Simulation summary

formula & space group & system & functional & remark & result \\
\hline
trigonal Au₅Bi₂Ga₂Ni & P3m1 & - & PBEsol+DMFT & - & maximum long-time d-shell magnetic moment in the paramagnetic phase 0.074 Bohr magnetons; largest instantaneous d-electron local moment 0.956 Bohr magnetons; quasiparticle mass enhancement 1.096 \\
tetragonal NiTa₃W₂ & P4/mmm & +6.75% shear strain between [001] and [100] & PBEsol+DMFT & - & maximum long-time d-shell magnetic moment in the paramagnetic phase 0.085 Bohr magnetons; largest instantaneous d-electron local moment 1.080 Bohr magnetons; quasiparticle mass enhancement 1.073 \\
2H-NbSe₂ & - & -1% uniaxial strain along [11-20] & PBEsol+DMFT & - & maximum long-time d-shell magnetic moment in the paramagnetic phase 0.272 Bohr magnetons; largest instantaneous d-electron local moment 1.712 Bohr magnetons; quasiparticle mass enhancement 1.194 \\
cubic Mn₆PdRu & Pm3̄ & - & PBEsol+DMFT & not the ground state & maximum long-time d-shell magnetic moment in the paramagnetic phase 3.548 Bohr magnetons; largest instantaneous d-electron local moment 3.707 Bohr magnetons \\
orthorhombic BFe₂Ta & Cmcm & - & PBEsol+DMFT & - & maximum long-time d-shell magnetic moment in the paramagnetic phase 0.835 Bohr magnetons; largest instantaneous d-electron local moment 1.906 Bohr magnetons; quasiparticle mass enhancement 2.171 \\
Mn4Co5 & I4/mmm & +2.4% uniaxial strain along [100] & PBEsol+DMFT & - & maximum long-time d-shell magnetic moment in the paramagnetic phase 3.442 Bohr magnetons; largest instantaneous d-electron local moment 3.626 Bohr magnetons \\
monoclinic F₃NiO & C2/m & -0.8% uniaxial strain along [010] & PBEsol+DMFT & - & maximum long-time d-shell magnetic moment in the paramagnetic phase 1.863 Bohr magnetons; largest instantaneous d-electron local moment 1.897 Bohr magnetons \\
tetragonal InMnRh₂ & P4/mmm & +2% biaxial strain in the (001) plane & PBEsol+DMFT & - & maximum long-time d-shell magnetic moment in the paramagnetic phase 4.032 Bohr magnetons; largest instantaneous d-electron local moment 4.128 Bohr magnetons \\
orthorhombic IrNb₂O₈Ru & Imm2 & +0.5% biaxial strain in the (001) plane & PBEsol+DMFT & - & maximum long-time d-shell magnetic moment in the paramagnetic phase 0.802 Bohr magnetons; largest instantaneous d-electron local moment 1.424 Bohr magnetons \\
trigonal BaO₆RuTi & P3̄1m & at 4.5 GPa & PBEsol+DMFT & - & maximum long-time d-shell magnetic moment in the paramagnetic phase 0.379 Bohr magnetons; largest instantaneous d-electron local moment 1.714 Bohr magnetons; quasiparticle mass enhancement 1.068 \\
tetragonal Au₅Rh₃ & I4̄m2 & - & PBEsol+DMFT & - & maximum long-time d-shell magnetic moment in the paramagnetic phase 0.283 Bohr magnetons; largest instantaneous d-electron local moment 1.269 Bohr magnetons; quasiparticle mass enhancement 1.296 \\
Mo2GaC & P-6m2 & +2.25% shear strain between [1-100] and [11-20] & PBEsol+DMFT & - & maximum long-time d-shell magnetic moment in the paramagnetic phase 0.135 Bohr magnetons; largest instantaneous d-electron local moment 1.753 Bohr magnetons; quasiparticle mass enhancement 1.136 \\
tetragonal Fe₆Ga₂N & P4/mmm & +2.4% biaxial strain in the (001) plane, other dimensions held & PBEsol+DMFT & - & maximum long-time d-shell magnetic moment in the paramagnetic phase 1.842 Bohr magnetons; largest instantaneous d-electron local moment 2.357 Bohr magnetons \\
trigonal CoF₆NaRh & P312 & - & PBEsol+DMFT & - & maximum long-time d-shell magnetic moment in the paramagnetic phase 2.926 Bohr magnetons; largest instantaneous d-electron local moment 2.938 Bohr magnetons \\
SmCr2Si2 & I4/mmm & - & PBEsol+DMFT & - & maximum long-time d-shell magnetic moment in the paramagnetic phase 1.054 Bohr magnetons; largest instantaneous d-electron local moment 2.251 Bohr magnetons; quasiparticle mass enhancement 2.068 \\
tetragonal Co₄Cu₃Ti & I4/mmm & at 9 GPa & PBEsol+DMFT & - & maximum long-time d-shell magnetic moment in the paramagnetic phase 0.755 Bohr magnetons; largest instantaneous d-electron local moment 1.627 Bohr magnetons; quasiparticle mass enhancement 2.294 \\